{"formula": "LiAg3", "sg": "I4/mmm", "case": "Ni substituting for Ag (site 1 of 2), 16.7% Ni", "xc": "GGA-PBE", "density of states N(E) averaged over approximately EF ± 0.4 eV [states/eV per atom]": 0.403}
{"formula": "CoPt2NiSi4", "sg": "Pm, no. 6", "case": "neutral V_{Si} defect (site 2 of 4), 32-atom cell", "xc": "AM05", "density of states N(E) averaged over approximately EF ± 0.4 eV [states/eV per atom]": 0.344}
{"formula": "PdIrCo3", "sg": "P2/m, no. 10", "xc": "GGA-PBE", "density of states N(E) averaged over approximately EF ± 0.4 eV [states/eV per atom]": 1.107, "spin polarization P close to the Fermi level [%]": -47.78, "largest on-site spin moment [μB]": 1.994}
{"formula": "Hf2SSe2Te", "sg": "P3m1, no. 156", "case": "neutral V_{S} defect, 24-atom cell", "xc": "PBE+D3(BJ)", "remark": "doubtful", "density of states N(E) averaged over approximately EF ± 0.4 eV [states/eV per atom]": 0.386}
{"formula": "cubic Laves phase CaPt2", "xc": "r2SCAN meta-GGA", "density of states N(E) averaged over approximately EF ± 0.4 eV [states/eV per atom]": 0.542}
{"formula": "FeGe2TaO6", "sg": "Fm-3m", "xc": "r2SCAN meta-GGA", "remark": "doubtful", "density of states N(E) averaged over approximately EF ± 0.4 eV [states/eV per atom]": 0.449, "spin polarization P close to the Fermi level [%]": -31.56}
{"formula": "Ru", "sg": "Cmcm, no. 63", "xc": "GGA-PBE", "density of states N(E) averaged over approximately EF ± 0.4 eV [states/eV per atom]": 0.816}
{"formula": "Cu2Sb", "sg": "P4/nmm, no. 129", "case": "Fe_{Cu} defect (12-fold site), 1 in 16", "xc": "GGA-PBE", "density of states N(E) averaged over approximately EF ± 0.4 eV [states/eV per atom]": 0.381, "spin polarization P close to the Fermi level [%]": -15.73, "net μ_spin per cell [μB]": 2.183, "largest on-site spin moment [μB]": 2.137}